Computed values

Formula  Case  Theory  Remark  ⁷¹Ga quadrupole coupling constant (C_Q) [MHz]
InGaZnO₄ in a low-density amorphous state at 5.24 g/cm³  Ga atom (bonded to 4 O at 1.83 to 1.92 Å), quenched, defect-free, sample ID 6  r2SCAN with semicore states  such values missed their lab check; a learned potential made the glass; the sign means little, as η is near 1  14.7